Calculated properties

Mg2SiSe4 (I-4) by r²SCAN+rVV10 => D_calc 3.70 g/cm^3, E_hull (compound itself excluded from the hull) 72 meV per atom, atomisation energy per atom 3.76 eV/atom
FeGeO₃ (P1̄) by r²SCAN+U => D_calc 5.11 g/cm^3, E_hull (compound itself excluded from the hull) 37 meV per atom
Na3Mg6Al(PO4)6 (R-3c) by r2SCAN => D_calc 3.39 g/cm^3, E_hull (compound itself excluded from the hull) 46 meV per atom, atomisation energy per atom 5.37 eV/atom
Au₄Be₃ (I4/mmm) by r2SCAN => D_calc 14.35 g/cm^3, E_hull (compound itself excluded from the hull) 16 meV per atom, atomisation energy per atom 3.69 eV/atom, total density of states (TDOS) at E_F 0.23 per eV per atom
GaNbO₄ (P2₁/c) by r2SCAN => D_calc 5.75 g/cm^3, atomisation energy per atom 5.94 eV/atom
AgOPTh (P4/nmm) by r2SCAN => D_calc 9.20 g/cm^3, E_hull (compound itself excluded from the hull) -13 meV per atom, atomisation energy per atom 5.83 eV/atom
CuH₂Pd₄ (C2/m) by r2SCAN => D_calc 10.60 g/cm^3, E_hull (compound itself excluded from the hull) 46 meV per atom, atomisation energy per atom 3.62 eV/atom, total density of states (TDOS) at E_F 0.28 per eV per atom
anti-CdI2-type Ag₂O by r²SCAN+rVV10 => D_calc 9.21 g/cm^3, E_hull (compound itself excluded from the hull) 77 meV per atom, atomisation energy per atom 3.14 eV/atom, total density of states (TDOS) at E_F 0.47 per eV per atom; vs observed: Ag2O (Pn-3m): density = 7.14 g/cm³ (298 K), cohesive energy = 849.32 kJ/mol (enthalpy of atomisation at 298 K)
Ge3N4 (P-43m) by r2SCAN => D_calc 5.57 g/cm^3, E_hull (compound itself excluded from the hull) 184 meV per atom, atomisation energy per atom 4.38 eV/atom; vs observed: Ge3N4 (hexagonal): density = 5.25 g/cm³ (powder, 298 K)
4H-AlN (P63mc) by r2SCAN => D_calc 3.27 g/cm^3, E_hull (compound itself excluded from the hull) 13 meV per atom, atomisation energy per atom 5.81 eV/atom; vs observed: AlN (hexagonal, P63mc): density = 3.255 g/cm³ (298 K), cohesive energy = 5.8 eV per atom (atomization energy from thermochemical data at 298 K)
MnSO4 (Cmcm) by r²SCAN+U => D_calc 3.44 g/cm^3, E_hull (compound itself excluded from the hull) -130 meV per atom; vs observed: density = 3.46 g/cm³ (α, X-ray density, from lattice constants)
HfO₃Ra (Pm3̄m) by r2SCAN => D_calc 10.01 g/cm^3, E_hull (compound itself excluded from the hull) -55 meV per atom, atomisation energy per atom 6.84 eV/atom